Computed values

| compound | case | method | result |
|---|---|---|---|
| gas-phase reaction Re(CF3)(CO)5 → Re(CF3)(CO)4 + CO | - | PBE0-D3(BJ) | initial-state Re-C bond length for the ligand that is lost 1.999 angstrom; total WMBO to the leaving ligand 0.80; relaxed force constant of the bond that breaks 255 N/m; QTAIM charge of the leaving ligand in the reactant -0.15 e; non-ZPE-corrected dissociation energy to fragments in their unrelaxed geometries 228 kJ/mol |
| gas-phase reaction ReO3Me → ReO3 + Me | - | PBE0-D3(BJ) | initial-state Re-C bond length for the ligand that is lost 2.067 angstrom; total WMBO to the leaving ligand 0.85; relaxed force constant of the bond that breaks 270 N/m; QTAIM charge of the leaving ligand in the reactant -0.21 e; non-ZPE-corrected dissociation energy to fragments in their unrelaxed geometries 380 kJ/mol |
| gas-phase reaction ReCp(C2Me2)(CO)2 → ReCp(CO)2 + butyne | C2Me2: 2-butyne, butyne: 2-butyne | PBE0-D3(BJ) | initial-state Re-C bond length for the ligand that is lost 2.185 angstrom; total WMBO to the leaving ligand 1.00; QTAIM charge of the leaving ligand in the reactant -0.22 e; non-ZPE-corrected dissociation energy to fragments in their unrelaxed geometries 325 kJ/mol |